Simulation summary

At the HSE06 hybrid DFT level, monoclinic Ag2ZnSnS3Te (space group Cm, monoclinic) shows an atomic volume of 25.2 Å³/atom.

According to r2SCAN meta-GGA, monoclinic K2SrZn2S4 (space group C2/m, monoclinic) (remark: without LO-TO splitting) has a highest-frequency Γ mode without LO–TO splitting of 327 cm⁻¹.

At the r2SCAN meta-GGA level, rhombohedral ScAuO2 (space group R-3m, rhombohedral) shows a softest optical mode frequency at q = 0 (negative if unstable) of 112.4 cm⁻¹, a κ_l,avg (300 K) of 18.96 W m⁻¹ K⁻¹ and an average κ_L at room temperature (isotopically pure) of 18.98 W m⁻¹ K⁻¹.

According to r2SCAN meta-GGA, tetragonal InBN2 (space group P-4m2, tetragonal) (+1.5% biaxial (110) strain at constant perpendicular cell length) has a calculated smallest direct gap of 0.928 eV.

At the HSE06 hybrid DFT level, hexagonal Cd3BAsO3 (space group P63/mmc, hexagonal) (fixed Ca3BAsO3 cell) shows a calculated band-gap energy of 0.00 eV.

According to vdW-DF2, IrNiSb (space group P4/nmm) has an atomic volume of 17.5 Å³/atom.

According to WC, tetragonal CoPt8 (space group I4/mmm, tetragonal) ((001) in-plane biaxial strain of +1.5%) has a N(E) within ~0.2 eV of E_F of 1.403 states/eV per atom, a spin polarization near E_F of -33.34 % and a max. atomic spin moment m_s of 2.145 μB.

At the GFN1-xTB (tight binding) level, TiPt2S2Se4 (space group P3m1) (remark: doubtful: it relaxed to a cell whose proportions differ from the given one's by over 8%) shows a softest optical mode frequency at q = 0 (negative if unstable) of -44.51 cm⁻¹.

At the PET-OMAD-S+D3(BJ) (machine-learned potential) level, rhombohedral CdHgMg5S7 (space group R3m, rhombohedral) shows a C44 of 13.85 GPa, a ν (Hill average) of 0.384, a longitudinal wave speed c_L in a polycrystal of 4.836 km/s, a polycrystalline transverse sound velocity of 2.101 km/s and a Debye temperature derived from elastic moduli of 250.1 K.

At the AM05 level, cubic antiperovskite Sr3PbO ((110) in-plane biaxial strain of -1%) shows a softest optical mode frequency at q = 0 (negative if unstable) of 70.05 cm⁻¹.

At the r2SCAN meta-GGA level, rhombohedral KNaBa2Br6 (space group R3, rhombohedral) ((0001) in-plane biaxial strain of -1.5%) shows an atomic volume of 39.2 Å³/atom.

At the r2SCAN meta-GGA level, tetragonal Ti5WIn2 (space group I4/mmm, tetragonal) shows a N(E) within ~0.2 eV of E_F of 1.063 states/eV per atom.